{"compound": "HgTi2Br4", "space_group": "C2/m", "method": "GGA-PBEsol", "calculated HOMO-LUMO gap [eV]": 0.189}
{"compound": "HfN", "space_group": "P63/mmc", "system": "C substituting for N, 1 in 16", "method": "r²SCAN", "near-Fermi-level density of states (DOS, window half-width ≈ 0.4 eV) [states/eV per atom]": 0.163}
{"compound": "Cd2Hg6Se3STe4", "space_group": "Pm", "method": "PET-OMat-S (machine-learned potential)", "K0 [GPa]": 37}
{"compound": "(0 1 0)-oriented InAg2Sr2 surface", "space_group": "C2/c", "system": "12.2 Å film", "method": "MS-B86bl", "near-Fermi-level density of states (DOS, window half-width ≈ 0.2 eV) [states/eV per atom]": 0.715}
{"compound": "NiCo3Se7S", "space_group": "Cm", "method": "r2SCAN+rVV10", "D_calc [g/cm³]": 6.483, "mean NN distance [angstrom]": 2.312, "unit cell dimension a [angstrom]": 10.12, "length of lattice vector b [angstrom]": 6.919, "c [angstrom]": 7.837, "∠(a, c) of the conventional cell [degrees]": 130.0}
{"compound": "InSc3O6", "space_group": "Cm", "method": "mBJ", "electron effective mass m* [m0]": 2.03}
{"compound": "(1 1 0)-oriented Ga2Ta3Zr surface", "space_group": "Fmm2", "system": "4.5 Å film", "method": "BEEF-vdW", "remark": "doubtful: it includes the strain energy of another functional's geometry", "surface energy γ [J m-2]": 2.00}
{"compound": "Y5Cu4Ga", "space_group": "P4/mmm", "system": "(110) surface, 9.7 Å film", "method": "LDA", "calculated VBM–CBM gap [eV]": 0.00}
{"compound": "Pt4Yb3", "space_group": "R-3", "system": "neutral Pt monovacancy (site 2 of 3), 28-atom cell", "method": "HSE06", "remark": "doubtful: the average over energy may be far from the value at the Fermi level itself, and can even change the other way", "near-Fermi-level density of states (DOS, window half-width ≈ 0.4 eV) [states/eV per atom]": 1.474}
{"compound": "BiSn3Sc2", "space_group": "I41/amd", "system": "Sb atom occupying a Sn lattice site (next to 2 Bi, 6 Sc and 4 Sn), 1 in 12", "method": "GGA-PBEsol", "remark": "doubtful: it relaxed to a cell whose proportions differ from the given one's by over 8%", "near-Fermi-level density of states (DOS, window half-width ≈ 0.4 eV) [states/eV per atom]": 0.484}
{"compound": "Ti2TaAlC2", "space_group": "P-3m1", "system": "Si substituting for C (next to 3 Ta and 3 Ti), 1 in 16", "method": "PET-MAD-S 1.6 (machine-learned potential)", "substitutional energy [eV]": 3.56}
{"compound": "barium chromate (BaCrO4)", "space_group": "I41/amd", "system": "(1 1 0) surface, 5.6 Å film", "method": "HSE06", "mean NN distance [angstrom]": 1.802, "geometric slab thickness excluding atomic radii [angstrom]": 4.600, "shortest interatomic distance [angstrom]": 1.612}
{"compound": "AgPd12Y3", "space_group": "P4/mmm", "system": "neutral Ag antisite on the Y site (site 2 of 2), 32-atom cell, from the pure elements", "method": "PET-OMat-S (machine-learned potential)", "ΔEf [eV]": 3.40}
{"compound": "LuHOSe", "space_group": "P21/m", "method": "HSE06", "unit cell dimension a [angstrom]": 5.616, "length of lattice vector b [angstrom]": 3.937, "c [angstrom]": 6.377, "D_calc [g/cm³]": 6.999, "mean NN distance [angstrom]": 1.752, "∠(a, c) of the conventional cell [degrees]": 114.2}
{"compound": "(1 0 0)-oriented KRbSb2S4 surface", "space_group": "C2", "system": "15.2 Å film", "method": "HSE06", "surface energy γ [J m-2]": 0.21}
{"compound": "Ca2PdZn7", "space_group": "P-4m2", "system": "neutral B interstitial, 30-atom cell, from the pure elements", "method": "r²SCAN", "remark": "doubtful", "ΔEf [eV]": 1.43}